DFT results

| formula | case | functional | remark | result |
|---|---|---|---|---|
| bare TiN(100) | reaction [C2H3O2]* + WCl5 → Cl* + [C2H3O2]WCl4* at a full inhibitor layer of acetic acid (bound by AcOH → C2H3O2* + ½ H2; 5.6 per nm²), 1.78 nm² cell, gas at 10 Pa | transition-state theory on r2SCAN+rVV10 | not checked against measurements; an unconfirmed saddle; each molecule is taken to wait as the bound ion; in the adsorbed product the ligand only bridges to the surface; the adsorbed precursor is ionized, so this holds only at about one per cell; the product can fall back, so it assumes a further step that takes 1 s; with estimated vibrations | log10 of the net rate per site in s⁻¹, ignoring competing reactions (250 °C) -7.5; log10 of the net rate per site in s⁻¹, ignoring competing reactions (400 °C) -9.1; log10 of the net rate per site in s⁻¹, ignoring competing reactions (550 °C) -10.1 |
| a-SiO2 (4.1 OH/nm²) | reaction O-H* + Ru(EtCp)2 → O-Ru(EtCp)* + EtCpH (Ru(EtCp)2 = bis(ethylcyclopentadienyl)ruthenium) at a full inhibitor layer of (diethylamino)trimethylsilane (bound by SiMe3(NEt2) + H* → SiC3H9* + C4H11N; 2.8 per nm²), less one molecule per cell,, 1.45 nm² cell, gas at 10 Pa | transition-state theory on rev-vdW-DF2//r2SCAN+rVV10 | not checked against measurements; one patch of a glass that a learned potential made; the slab has a lower form; with estimated vibrations | log10 of the net rate per site in s⁻¹, ignoring competing reactions (150 °C) -23.7; log10 of the net rate per site in s⁻¹, ignoring competing reactions (250 °C) -19.8; log10 of the net rate per site in s⁻¹, ignoring competing reactions (350 °C) -17.1 |
| bare Cu(111) | reaction ethanedithiol → HS* + C2H4* + HS* (in which further bonds part too; ethanedithiol = 1,2-ethanedithiol), 0.88 nm² cell, gas at 10 Pa | transition-state theory on optB88-vdW//r2SCAN+rVV10 | r2SCAN+rVV10 missed its lab check on sticking probabilities; other bonds change too; with estimated vibrations | log10 of the net rate per site in s⁻¹, ignoring competing reactions (150 °C) 4.0; log10 of the net rate per site in s⁻¹, ignoring competing reactions (250 °C) 3.3; log10 of the net rate per site in s⁻¹, ignoring competing reactions (350 °C) 1.0; log10 of the net rate per site in s⁻¹, ignoring competing reactions (450 °C) -1.0 |
| NH2/NH-terminated amorphous Si3N4 (4.3 NH2/nm², 4.3 NH/nm²) | reaction N-H* + HfCl4 → N-HfCl3* + HCl at a full inhibitor layer of 2,2,6,6-tetramethyl-3,5-heptanedione (enol) (bound by Hthd + NH2* → C11H19O2* + NH3; 1.7 per nm²), 1.16 nm² cell, gas at 10 Pa | transition-state theory on optB88-vdW//r2SCAN+rVV10 | not checked against measurements; a higher saddle may lie on the way; its edge-sharing tetrahedra may be unusually reactive; one patch of a glass that a learned potential made; the slab has a lower form; with estimated vibrations | log10 of the net rate per site in s⁻¹, ignoring competing reactions (150 °C) -28.4; log10 of the net rate per site in s⁻¹, ignoring competing reactions (250 °C) -23.4; log10 of the net rate per site in s⁻¹, ignoring competing reactions (350 °C) -19.9 |